Computed values

compound, space group, theory, result
KHg2RhCl8, P-1, r2SCAN+rVV10, magnitude of C_Q(Hg) 252 MHz; highest pure quadrupole resonance frequency of mercury 138 MHz
GeIrO4, Cmmm, r2SCAN meta-GGA, magnitude of C_Q(Ir) 394 MHz; highest pure quadrupole resonance frequency of iridium 200 MHz
Sc₄PdAu₂Zn, #166, r2SCAN meta-GGA, magnitude of C_Q(Au) 32.4 MHz; highest pure quadrupole resonance frequency of gold 16.2 MHz
NbRuRhAu, #47, r2SCAN meta-GGA, magnitude of C_Q(Au) 42.3 MHz; highest pure quadrupole resonance frequency of gold 22.6 MHz
BaIr2Ga2, I4/mmm, r2SCAN meta-GGA, magnitude of C_Q(Ir) 489 MHz; highest pure quadrupole resonance frequency of iridium 244 MHz
Th₂CoAu, #11, r2SCAN meta-GGA, magnitude of C_Q(Au) 176 MHz; highest pure quadrupole resonance frequency of gold 90.7 MHz
VCrRhIr, #47, r2SCAN meta-GGA, magnitude of C_Q(Ir) 206 MHz; highest pure quadrupole resonance frequency of iridium 103 MHz
Pt4AgAu4, I4/mmm, r2SCAN meta-GGA, magnitude of C_Q(Au) 58.4 MHz; highest pure quadrupole resonance frequency of gold 29.8 MHz
CsPuAu₂Sb₂, #164, r2SCAN+rVV10, magnitude of C_Q(Au) 489 MHz; highest pure quadrupole resonance frequency of gold 245 MHz; η_Q(Sb) 0.05
MoRh₂Ir, #40, r2SCAN meta-GGA, magnitude of C_Q(Ir) 108 MHz; highest pure quadrupole resonance frequency of iridium 55.0 MHz
CsHgAsO₄, #2, r2SCAN meta-GGA, magnitude of C_Q(Hg) 420 MHz; highest pure quadrupole resonance frequency of mercury 218 MHz
La₈CoIrAu₂, #10, r2SCAN meta-GGA, magnitude of C_Q(Ir) 833 MHz; highest pure quadrupole resonance frequency of iridium 434 MHz; principal EFG component V_zz at the Au site -23.7 ×10²¹ V/m²; η_Q(Au) 0.03; magnitude of C_Q(Au) 314 MHz; highest pure quadrupole resonance frequency of gold 157 MHz
K₃AuSe₂, #167, r2SCAN+rVV10, magnitude of C_Q(Au) 719 MHz; highest pure quadrupole resonance frequency of gold 360 MHz
BaAu₄Ge₂, #12, r2SCAN meta-GGA, magnitude of C_Q(Au) 298 MHz; highest pure quadrupole resonance frequency of gold 154 MHz
CaAuSi, P-6m2, r2SCAN meta-GGA, magnitude of C_Q(Au) 561 MHz; highest pure quadrupole resonance frequency of gold 281 MHz
KHg2SeBr8, P-1, r2SCAN+rVV10, magnitude of C_Q(Hg) 474 MHz; highest pure quadrupole resonance frequency of mercury 237 MHz
Sr₈NiPd₂, #12, r2SCAN+rVV10, magnitude of C_Q(Pd) 102 MHz; highest pure quadrupole resonance frequency of palladium 29.2 MHz
LaAuSi₂, #63, r2SCAN meta-GGA, magnitude of C_Q(Au) 40.0 MHz; highest pure quadrupole resonance frequency of gold 20.9 MHz
BaIrPd2In4, R-3m, r2SCAN meta-GGA, magnitude of C_Q(Ir) 40.0 MHz; highest pure quadrupole resonance frequency of iridium 20.0 MHz
SrAu₂Ge₂, #139, r2SCAN meta-GGA, magnitude of C_Q(Au) 44.3 MHz; highest pure quadrupole resonance frequency of gold 22.1 MHz
Y₅Ir₂Au, #140, r2SCAN meta-GGA, magnitude of C_Q(Au) 11.1 MHz; highest pure quadrupole resonance frequency of gold 5.53 MHz
Cs₃RbAu₂As₂, #6, r2SCAN+rVV10, magnitude of C_Q(Au) 708 MHz; highest pure quadrupole resonance frequency of gold 354 MHz
LaIrZn, #62, r2SCAN meta-GGA, magnitude of C_Q(Ir) 419 MHz; highest pure quadrupole resonance frequency of iridium 230 MHz
CrAuSn₄, #124, r2SCAN meta-GGA, magnitude of C_Q(Au) 70.6 MHz; highest pure quadrupole resonance frequency of gold 35.3 MHz
NaHg2O2Cl, P6222, r2SCAN meta-GGA, magnitude of C_Q(Hg) 596 MHz; highest pure quadrupole resonance frequency of mercury 298 MHz
Mo2Ir2PtB5, Imm2, r2SCAN meta-GGA, magnitude of C_Q(Ir) 255 MHz; highest pure quadrupole resonance frequency of iridium 140 MHz; principal EFG component V_zz at the Pt site 14.2 ×10²¹ V/m²; η_Q(Pt) 0.95
BaIrGa, #129, r2SCAN+rVV10, magnitude of C_Q(Ir) 526 MHz; highest pure quadrupole resonance frequency of iridium 263 MHz
Ba₂IrAgC, #123, r2SCAN meta-GGA, magnitude of C_Q(Ir) 1802 MHz; highest pure quadrupole resonance frequency of iridium 901 MHz
ZrAuIn₂, #123, r2SCAN meta-GGA, magnitude of C_Q(Au) 242 MHz; highest pure quadrupole resonance frequency of gold 121 MHz
Ca₂AuIn₇, #115, r2SCAN meta-GGA, magnitude of C_Q(Au) 163 MHz; highest pure quadrupole resonance frequency of gold 81.4 MHz
Ca₂Pd₅Au₂In, #127, r2SCAN meta-GGA, magnitude of C_Q(Au) 408 MHz; highest pure quadrupole resonance frequency of gold 211 MHz
CaAuGaAl, C2/m, r2SCAN meta-GGA, magnitude of C_Q(Au) 108 MHz; highest pure quadrupole resonance frequency of gold 58.9 MHz